DFT results

| compound | symmetry | case | method | work function Φ [eV] |
|---|---|---|---|---|
| Ga3Rh | Cmcm, No. 63 | (011) surface plane | r2SCAN | 4.30 |
| Sb8Se3 | R-3m, No. 166 | (01-15) surface plane | r2SCAN+D4 | 4.33 |
| Hf3Ta2Si3B | P63/mcm | (10-10) surface | r2SCAN | 4.75 |
| Sn3BiTe2 | P-3m1, No. 164 | (10-12) surface plane | r2SCAN+rVV10 | 4.22 |
| BiRhHf | F-43m, No. 216 | (110) surface plane | r2SCAN+rVV10 | 4.02 |
| PdNi5S4 | C2, No. 5 | (100) surface plane, spin-restricted | r2SCAN | 4.72 |
| NbKO2F | P4/mmm, No. 123 | (001) surface plane | r2SCAN | 2.22 |
| NiGe4As2 | Pnma, No. 62 | (110) surface plane, spin-restricted | r2SCAN | 4.68 |
| V4N3 | I4/mmm | (100) surface | r2SCAN | 3.37 |
| PtNiCoSi6 | Imm2, No. 44 | (110) surface plane, spin-restricted | r2SCAN | 4.88 |
| RuTa3 | P4/mmm, No. 123 | (110) surface plane | r2SCAN | 4.58 |
| Rh2Pb3Se3 | R-3, No. 148 | (11-20) surface plane | r2SCAN+rVV10 | 4.47 |